{"compound": "MeNH2 adsorbed on α-cristobalite SiO2(101) with 2.4 OSiMe3 and 2.4 OH per nm²", "system": "molecular adsorption, coverage 0.61 nm⁻²", "method": "r2SCAN+rVV10", "remark": "distant slab atoms move, so it may depend on the cell's size; one of several forms of this termination", "shortest O-H···N hydrogen bond length, from surface H to acceptor N [Å]": 1.62, "largest-magnitude change in N-H bond length on adsorption (signed) [Å]": 0.005, "largest-magnitude change in C-N bond length on adsorption (signed) [Å]": 0.004, "largest-magnitude change in C-H bond length on adsorption (signed) [Å]": -0.002}
{"compound": "EtSH adsorbed on amorphous Si3N4 with 4.3 NH2 and 4.3 NH per nm²", "system": "molecular adsorption, coverage 0.86 nm⁻²", "method": "r2SCAN+rVV10", "remark": "one small patch, and a learned potential made the glass; the surface is metastable, as it has a lower form", "shortest S-H···N hydrogen bond length, from adsorbate H to acceptor N [Å]": 2.03, "largest-magnitude change in S-H bond length on adsorption (signed) [Å]": 0.027}